{"compound": "PtNi2TeO6", "space_group": "R3", "system": "uniaxial strain ∥ [11-20]: -1.6%", "method": "DFT (PBE)", "lattice constant a [Å]": 5.348, "lattice constant c [Å]": 14.11, "density [g/cm³]": 7.728, "mean distance to the nearest neighbour [Å]": 2.061, "shortest distance from Ni to its first shell of neighbours [Å]": 2.044, "longest distance from Ni to its first shell of neighbours [Å]": 2.154}
{"compound": "Ga2BiBr", "space_group": "P-6m2", "method": "rev-vdW-DF2", "lattice constant a [Å]": 3.786, "lattice constant c [Å]": 20.11, "density [g/cm³]": 5.696, "mean distance to the nearest neighbour [Å]": 2.716}
{"compound": "Co2GeS2Se", "space_group": "P2_1", "system": "(010) plane strained biaxially by +1.2%", "method": "DFT (PBEsol)", "lattice constant a [Å]": 5.588, "lattice constant b [Å]": 5.495, "lattice constant c [Å]": 5.596, "density [g/cm³]": 6.450, "mean distance to the nearest neighbour [Å]": 2.260, "shortest distance from Se to its first shell of neighbours [Å]": 2.344}
{"compound": "yttria (Y2O3)", "space_group": "R-3c", "system": "(0001) plane strained biaxially by -1.5%", "method": "DFT (PBE)", "lattice constant a [Å]": 5.717, "lattice constant c [Å]": 15.42, "density [g/cm³]": 5.154, "mean distance to the nearest neighbour [Å]": 2.225, "shortest distance from O to its first shell of neighbours [Å]": 2.225, "longest distance from O to its first shell of neighbours [Å]": 2.358, "measured": "unstrained Y2O3 (Ia-3): density 5.01 g/cm³ (298 K)"}
{"compound": "Ba2ZrPbO6", "space_group": "P4/mmm", "system": "-3% uniaxial strain along [001]", "method": "DFT (PBEsol)", "lattice constant a [Å]": 4.263, "lattice constant c [Å]": 8.170, "density [g/cm³]": 7.484, "mean distance to the nearest neighbour [Å]": 2.251, "shortest distance from O to its first shell of neighbours [Å]": 2.005, "longest distance from O to its first shell of neighbours [Å]": 2.131}
{"compound": "Mg2SSe", "space_group": "P-4m2", "system": "uniaxial strain ∥ [110]: -0.5%", "method": "DFT (PBEsol)", "lattice constant a [Å]": 4.092, "lattice constant c [Å]": 5.795, "density [g/cm³]": 2.732, "mean distance to the nearest neighbour [Å]": 2.486, "shortest distance from S to its first shell of neighbours [Å]": 2.464, "longest distance from S to its first shell of neighbours [Å]": 2.464}
{"compound": "SnSiO4", "space_group": "Pmn2_1", "system": "(001) plane strained biaxially by +1%", "method": "DFT (PBE)", "lattice constant a [Å]": 3.016, "lattice constant b [Å]": 9.277, "lattice constant c [Å]": 4.427, "density [g/cm³]": 5.653, "mean distance to the nearest neighbour [Å]": 1.876, "shortest distance from O to its first shell of neighbours [Å]": 1.778}
{"compound": "Hf3S4Se2", "space_group": "P-3m1", "system": "P-3m1 order with 17% unlike pairs", "method": "PBE+D3(BJ)", "lattice constant a [Å]": 3.637, "lattice constant c [Å]": 17.60, "density [g/cm³]": 6.768, "mean distance to the nearest neighbour [Å]": 2.579}